Formula & Space group & System & Theory & Remark & Result \\
\hline
one excess Rh atom in hydrogenated a-Si with 10% H & - & charge state -1, E_F at midgap, averaged over the lowest-energy site of each cell & r²SCAN+rVV10 on r²SCAN geometries & not checked against measurements; a learned potential made the glass; the glass settled further in some cells & solution energy (against bulk Rh) -1.57 eV; solution energy (against a free Rh atom) -7.36 eV \\
diamond cubic Si & - & substitutional aluminum dopant paired with a monovacancy, global-minimum configuration found for each charge state & HSE06 hybrid DFT & - & change in formation energy at a hydrostatic volume change of +1.5% (charge +1, Fermi level at the valence band top) 42 meV; change in formation energy at +1% strain under uniaxial stress along [110] in the most favourable orientation (charge +1, Fermi level at the valence band top) 36 meV \\
the reaction CoCp2* → Co(Cp)* + (Cp)* on Co/Si-terminated CoSi(100) & - & - & r²SCAN+rVV10//rev-vdW-DF2 & the same calculation in rev-vdW-DF2 missed its lab check; the energy of spin polarization is rev-vdW-DF2's; may be off by tenths of an eV, from the treatment of spin; may be too high, as its change with spin is borrowed; the path may rise further; only an estimate, as no saddle converged; the slab's lower magnetic state isn't used & activation barrier from the adsorbed reactant 1.40 eV \\
In-Zn-O in the amorphous phase (In:Zn at. ratio 1:2) & - & O atom (bonded to 2 In and 1 Zn at 1.96 to 2.14 Å), pristine, quenched model 4 & HSE06 on r²SCAN geometries & such values missed their lab check; a learned potential made the glass & quadrupole coupling C_Q of ¹⁷O 5.51 MHz \\
cleavage of the Al–P bond by HBr in water for the Al(OH)₂(H₂O)-PH₂ cluster model of AlP & - & 3 extra explicit H2O, [preassociated etchant] = 1 M, via initial coordination of the entering group to the metal & LC-ωPBE-D3(BJ)/SMD//B3LYP-D4 & this method missed its lab check; the change with temperature is unreliable; the metal has fewer neighbors than in many solids, so may react far more easily than its film; the metal may hold too few waters; ωB97M-V's barriers on metals are below measured ones & log10 of the Eyring rate per bond in s⁻¹ (80 °C, 1 mol/L of preassociated etchant) 7.1 \\
B substituting for Si at the coincidence interface of Si-terminated NiSi2(111) with Ta-terminated WC-type TaN(0001) & - & one solute atom per 0.88 nm², matched at 7:12 surface cells, rotated by 10.9°, TaN strained by -1% and -1% & DFT (PBEsol) & not checked against measurements; an idealized interface, with no sites tried inside the TaN & segregation energy from a substitutional site in bulk NiSi2 (negative if bound) (most stable site) -0.99 eV \\
clean (100) facet of TiN & - & ordered monolayer of the carboxylic acid C7HF5O2 (R-COOH → RCOO* + ½ H2, R = pentafluorophenyl), 2.8 molecules/nm², 1 per cell & BEEF-vdW on rev-vdW-DF2 geometries & not checked against measurements & reaction energy per molecule (from the uncoated surface and the gas, negative if favourable) -2.42 eV; work function of the uncoated surface 3.15 eV \\
4H-SiC & P63mc & C on Si's site next to S on C's site, 4H polytype, charge +1, spin 1/2, on the hexagonal site of C and the quasi-cubic site of Si, about Cs symmetry, nucleus: C with 1 C at 1.56 Å and 3 Si at 1.89 to 1.96 Å, 1.56 Å from the atom with the most spin, mean of 2 alike & PBEsol on HSE06 geometries & - & isotropic ¹³C hyperfine coupling a -9.55 MHz; axial ¹³C hyperfine coupling b (A∥ = a + 2b) 1.86 MHz; net spin on the atom (in its Voronoi cell) 0.024 electrons \\
GaSb-I & - & copper atom occupying a gallium lattice site, 1×10²⁰ cm⁻³ of defects in the -2 charge state, neglecting phonon-carrier scattering & PBEsol (partly with r²SCAN force constants) + T-matrix and Boltzmann transport & the same calculation in r2SCAN missed its lab check on dopants that give free carriers; the defect's scattering is probably a little low; the host's gap nearly or wholly closes in this functional & lattice thermal conductivity at 200 K 36.8 W/(m K); lattice thermal conductivity at 400 K 17.7 W/(m K); lattice thermal conductivity at 600 K 10.9 W/(m K) \\
RhH(PF₃)₄(g) + 9/2 O₃(g) = Rh(s) + 4 POF₃(g) + 9/2 O₂(g) + 1/2 H₂O(g) & - & - & ωB97M-V with measured sublimation enthalpies & this method missed its lab check & reaction enthalpy at 298 K -19.83 eV \\
reaction Si2Cl6* → 2 SiCl3* on Ni-terminated δ-Ni2Si(100) (axes b < a < c) precovered with 3.8 CO per nm² & - & slab cell with a surface area of 1.05 nm² & harmonic transition-state theory on RPBE//rev-vdW-DF2 & the layer rearranges into a higher form than its reference, and a lower one may exist; DFT didn't follow the whole path; may be too fast, as any rise to the separated fragments isn't counted & log10 of the reaction probability per collision from the gas (300 °C, if the layer doesn't block it) -31.7 \\
amorphous In-Zn oxide (In:Zn = 1:3) & - & O atom (bonded to 1 In and 3 Zn at 1.87 to 2.23 Å), defect-free, quenched sample 7 & r2SCAN meta-GGA & such values missed their lab check; a learned potential made the glass; the sign means little, as η is near 1 & quadrupole coupling C_Q of ¹⁷O -2.71 MHz; field-gradient asymmetry η 0.95 \\
α-cristobalite SiO₂(101) with a single-silanol density of 4.9 nm⁻² & - & band of the Si-O stretch of O bonded to Mg and Si (the lower in wavenumber of 2 such; one mode per cell) at the reacting site before the step Mg-O-H* + Hf(NMe2)4 → Mg-O-Hf(NMe2)3* + HNMe2 (earlier: MgCp2 binds at O-H and loses Cp as CpH, then H2O replaces the grafted group's Cp with OH, releasing CpH), 1.6 nm² per periodic cell & rev-vdW-DF2 & not checked against measurements; other bonds also changed, which the equation doesn't show & infrared intensity (per cell, field normal to the surface) 44 km/mol \\
bare amorphous Al2O3 & - & surface Al atom (bonded to 3 O, and to N of the adsorbate; 0.2 Å below the adsorbate-free surface's top heavy atom) beside intact adsorbed NH3, coverage 0.90 per nm² & HSE06 ΔSCF on r²SCAN+rVV10 geometries & one small patch, and a learned potential made the glass; its calibration, in a metal, may not carry over & core-level Al 2p3/2 binding energy (from the vacuum level of the adsorbate-free surface, calibrated to one measured line) 79.34 eV \\
monoclinic HfO2 & P21/c & Al on Hf's site next to Zr on Hf's site, charge 0, spin 1/2, about C1 symmetry, nucleus: O with 1 Al at 1.85 Å and 2 Hf at 2.04 to 2.13 Å, 2.65 Å from the atom with the most spin & DD-PBE0 on HSE06 geometries & a lower, rearranged state exists & isotropic ¹⁷O hyperfine coupling a -7.05 MHz; axial ¹⁷O hyperfine coupling b (A∥ = a + 2b) -6.69 MHz; quadrupole coupling eQVzz/h of ¹⁷O -1.08 MHz; net spin on the atom (in its Voronoi cell) 0.037 electrons \\
reaction NiCp(NO)* → Ni(NO)* + (Cp)* on Al-terminated Ni2Al3(10-11) & - & - & optB88-vdW//rev-vdW-DF2 & the same calculation in rev-vdW-DF2 missed its lab check; it probably has a faster way to split; no saddle, and the path may rise further & energy of the proposed path's top above the adsorbed reactant 0.33 eV; energy of the proposed path's top relative to the gas-phase reactant -3.14 eV \\
cubic RuSi & Pm3̄m & palladium atom occupying a silicon lattice site, rich limits from the elemental reference phases or the onset of spontaneous vacancy formation, neglecting secondary compound phases & optB86b-vdW on r²SCAN geometries & not checked against measurements; may not be converged with the cell's size & solution energy (Ru-rich, Pd from bulk Pd) 1.04 eV; solution energy (Si-rich, Pd from bulk Pd) 1.64 eV \\
initially bare W(110), after adding 14.2 F per nm² & - & one impact of a neutral 15 eV Ar atom, incident along the normal, on a line that passes 1.68 Å from F 1.6 Å above the top and 1.37 Å from F 1.3 Å above the top, slab at 0 K & r²SCAN molecular dynamics & not checked against measurements; one trajectory, not a mean & kinetic energy of the reflected Ar 4.88 eV; share of its energy that the reflected Ar keeps 32.6 %; exit angle of the reflected Ar (from the normal) 13 degrees; scattering angle of the reflected Ar (from its incident direction) 167 degrees \\
tetragonal TaP & I4₁md & freestanding [100]-oriented nanowire, 2.05 nm in diameter,, longitudinal transport at 300 K, one 70-atom Ta₃₅P₃₅ unit per period & PBEsol on rescaled r²SCAN geometries & not checked against measurements; partly reconstructed from the ideal cut; the k-mesh may miscount a channel & ballistic conductance 8.70 G₀; ballistic conductance per cross-sectional area 0.206 ×10¹⁵ S/m²; ratio to the bulk's ballistic conductance per area 4.04; ratio to the bulk's conductivity (at the same constant relaxation time) 1.12; share of the ballistic conductance in the better-conducting spin channel 54 % \\
α-GaN & - & sodium atom occupying a gallium lattice site, charge -2, C3v symmetry, local vibrational mode: the 2nd highest of 7, mostly of atoms other than the defect's Na & PBEsol at r²SCAN's lattice & may lie within the host's longitudinal optical band & harmonic wavenumber 749 cm-1 \\
MoC & P-6m2 & Hf migration by the vacancy mechanism, on Mo's site, paired with a vacancy of Mo & optB86b-vdW on r²SCAN geometries & the same calculation in r2SCAN missed its lab check & activation energy of diffusion at a fixed vacancy concentration 2.66 eV \\
wurtzite AlN & - & carbon atom occupying a nitrogen lattice site paired with a gallium atom occupying an aluminum lattice site, charge +1, spin 1, about C1 symmetry, nucleus: C with 3 Al at 1.98 to 2.15 Å and 1 Ga at 2.00 Å, part of the defect and with the most spin & DD-PBE0 on HSE06 geometries & - & isotropic ¹³C hyperfine coupling a 18.7 MHz; axial ¹³C hyperfine coupling b (A∥ = a + 2b) -28.8 MHz; net spin on the atom (in its Voronoi cell) 1.217 electrons \\
2H-WSe₂ (P63/mmc) with a substitutional Fe_W density of 6.7×10²⁰ cm⁻³ (4.17% of the W sublattice) & - & bulk layered crystal, neutral dopants (q = 0) in a periodic array, cell vectors fixed at the undoped r2SCAN+rVV10 lattice, site symmetry -6m2, no spin-orbit interaction & LAK on r²SCAN+rVV10 geometries & not checked against measurements; another form is close in energy, and other methods may prefer it; the valence band edge is ill-defined & calculated mean energy of the majority-spin impurity band in the gap (above the valence band edge) 0.64 eV; calculated bottom of the majority-spin impurity band in the gap (above the valence band edge) 0.50 eV; calculated top of the majority-spin impurity band in the gap (above the valence band edge) 0.84 eV; filling of the majority-spin impurity band in the gap 0.0 %; share on Fe of the majority-spin impurity band in the gap 5 %; share on Fe's neighbors of the majority-spin impurity band in the gap 13 % \\
ClF3 adsorbed on bare InP(110) & - & coverage 0.68 per nm², intact & ωB97M-V//r²SCAN+rVV10 & the same calculation in r2SCAN+rVV10 missed its lab check; at best metastable, as a reacted form is lower in r2SCAN+rVV10 & adsorption energy (negative if bound) -0.60 eV \\